DFT results

We ran DFT-r2SCAN on Co7Ge2 (space group Im-3m) and found that its D_calc is 9.02 g/cm3, its decomposition energy (negative if stable) is 62 meV/atom, its E_coh per atom is 4.52 eV per atom and its Fermi-level density of states is 0.60 per eV per atom.
When Zr3Ti2Mn3 (space group Cm) is calculated with DFT-r2SCAN, the D_calc is 6.12 g/cm3, the decomposition energy (negative if stable) is 54 meV/atom, the E_coh per atom is 4.56 eV per atom and the Fermi-level density of states is 0.81 per eV per atom.
When Co9Si4B2 (space group I-42m) is calculated with DFT-r2SCAN, the D_calc is 7.39 g/cm3, the decomposition energy (negative if stable) is -4 meV/atom, the E_coh per atom is 5.25 eV per atom and the Fermi-level density of states is 0.28 per eV per atom.
We ran r2SCAN+U on HfO2 (space group Pbcn) and found that its D_calc is 9.51 g/cm3. In the lab, HfO2 (tetragonal, P42/nmc) shows a density of 10 g/cm³ (high-temperature form).
When rock-salt HfN is calculated with DFT-r2SCAN, the D_calc is 13.80 g/cm3, the E_coh per atom is 7.45 eV per atom and the Fermi-level density of states is 0.298 per eV per atom. When it is measured, the density is 14 g/cm³ and the cohesive energy is 7.99 eV per atom (NaCl type).
We ran r2SCAN+U on alpha-Sr2VO4 and found that its D_calc is 5.16 g/cm3 and its decomposition energy (negative if stable) is -10 meV/atom.
We ran DFT-r2SCAN on Zr2CuSi (space group Pnma) and found that its D_calc is 6.49 g/cm3, its decomposition energy (negative if stable) is 41 meV/atom, its E_coh per atom is 5.60 eV per atom and its Fermi-level density of states is 0.72 per eV per atom.
When Na2MnCoH6 (space group Fm-3m) is calculated with DFT-r2SCAN, the D_calc is 3.07 g/cm3, the decomposition energy (negative if stable) is 67 meV/atom, the E_coh per atom is 2.58 eV per atom and the Fermi-level density of states is 0.05 per eV per atom.
When As2TeS2 (space group Cm) is calculated with optB86b-vdW, the D_calc is 4.34 g/cm3 and the decomposition energy (negative if stable) is 73 meV/atom.
We ran r2SCAN+U on Li4Co3CrO8 (space group R-3m) and found that its D_calc is 4.90 g/cm3 and its decomposition energy (negative if stable) is 4 meV/atom.
When Sc3InSe4 (space group R-3m) is calculated with r2SCAN+rVV10, the D_calc is 5.21 g/cm3, the decomposition energy (negative if stable) is 131 meV/atom, the E_coh per atom is 4.86 eV per atom and the Fermi-level density of states is 0.44 per eV per atom.
We ran DFT-r2SCAN on Cu2HgO3 (space group C2/c) and found that its D_calc is 7.20 g/cm3, its decomposition energy (negative if stable) is 67 meV/atom and its E_coh per atom is 3.38 eV per atom.